Computed values

Calculations on Au4MnS4 (I-42m) with r2SCAN+rVV10 yield a N(E) within ~0.2 eV of EF of 0.487 states/eV per atom, a spin polarisation in the vicinity of the Fermi level of 33.24 % and a max. atomic spin moment ms of 4.106 Bohr magnetons.

With DFT-LDA, we obtain for YAu4Hg2 (#139) a N(E) within ~0.2 eV of EF of 0.396 states/eV per atom.

Calculations on MnP-type iridium monosilicide with r2SCAN meta-GGA yield a N(E) within ~0.2 eV of EF of 0.410 states/eV per atom.

Calculations on HfTiVSe6 (Cm) (-1.5% uniaxial strain along [010]) with rev-vdW-DF2 yield a N(E) within ~0.2 eV of EF of 0.531 states/eV per atom, a spin polarisation in the vicinity of the Fermi level of 59.59 %, a max. atomic spin moment ms of 1.029 Bohr magnetons, an energy difference ΔE with respect to the unstrained lattice of 1.548 meV atom⁻¹ and an applied uniaxial stress (σ > 0 for tension) of -1.461 GPa.